{"formula": "chromium tantalate", "sg": "I4_1md", "xc": "GGA-PBEsol", "maximum local spin moment [Bohr magnetons]": 2.740}